Computed values

When La2Pd4Pt2P [I4/mmm] is calculated with r²SCAN, the states at the Fermi level is 0.27 per eV per atom. When the Zr-Rh-Zn compound Zr4RhZn [P4/mmm] is calculated with r²SCAN, the states at the Fermi level is 0.67 per eV per atom.